Calculated properties

## VTiO4 (space group P-42_1m)
r2SCAN+U results
cell volume per atom: 10 A^3/atom